DFT results

Q: What does B2GP-PLYP-D3(BJ)//ωB97X-D3(BJ) give for the electron-induced loss of a singly charged chlorine cation from gas-phase IrClBr2 leaving neutral IrBr2 and 2 free electrons (remark: not checked against measurements)?
A: The thermochemical threshold Eth(0 K) is 15.50 eV.

Q: What does r²SCAN-D4//ωB97X-D3(BJ) give for the gas-phase dissociative ionization e⁻ + MoO2(NMe2)2 → MoO(NMe2)2 + O⁺ + 2 e⁻ (remark: not checked against measurements)?
A: The thermochemical threshold Eth(0 K) is 20.75 eV.

Task: estimate the r²SCAN-D4//ωB97X-D3(BJ) result for the gas-phase ion-pair formation e⁻ + P(CF3) → P⁻ + CF3⁺ + e⁻ (remark: not checked against measurements).
Answer: thermochemical threshold Eth(0 K) 10.91 eV

Q: What does ωB97M-V//ωB97X-D3(BJ) give for the gas-phase dissociative ionization e⁻ + TiF4(SMe2) → TiF4⁺ + Me2S + 2 e⁻ (remark: not checked against measurements)?
A: The thermochemical threshold Eth(0 K) is 14.90 eV.

Task: estimate the ωB97M-V//ωB97X-D3(BJ) result for the gas-phase dissociative ionization e⁻ + ZnH(NEt2) → ZnH⁺ + NEt2 + 2 e⁻ (remark: not checked against measurements).
Answer: thermochemical threshold Eth(0 K) 10.86 eV

Q: What does r²SCAN-D4//ωB97X-D3(BJ) give for the gas-phase dissociative electron attachment e⁻ + PH2(OEt) → PH2⁻ + OEt (remark: not checked against measurements; a structure keeps a stray imaginary mode)?
A: The thermochemical threshold Eth(0 K) is 1.92 eV.

Q: What does PBE0-D3(BJ)//ωB97X-D3(BJ) give for the gas-phase dissociative electron attachment e⁻ + Si(allyl)Cl3 → Si(allyl)Cl2 + Cl⁻ (remark: not checked against measurements)?
A: The thermochemical threshold Eth(0 K) is 1.14 eV.

Task: estimate the CCSD(T)//ωB97X-D3(BJ) result for electron-attachment-induced dissociation of gaseous HfF into F⁻ and a neutral hafnium atom (remark: not checked against measurements; an atom's spin-orbit lowering may be too small).
Answer: thermochemical threshold Eth(0 K) 3.59 eV